* α-aluminum(III) oxide, Ge<sub>Al</sub>-Hf<sub>Al</sub> associate, charge +1, spin 1/2, about C3 symmetry, nucleus: Al with 6 O at 1.81 to 2.03 Å, 3.77 Å from the atom with the most spin, mean of 3 alike: HSE06 (remark: this charge is never the stable one; the isotropic part lacks core polarization) ²⁷Al Fermi contact coupling A<sub>iso</sub> 7.61 MHz, axial part b of the aluminum-27 hyperfine interaction (A∥ = A<sub>iso</sub> + 2b) 0.90 MHz